First-principles data

compound, symmetry, functional, volume [Å³ per atom]
RhPt2Cu5, I4/mmm, r²SCAN, 12.8
Ba2SrLu4O9, R3, PBEsol, 15.6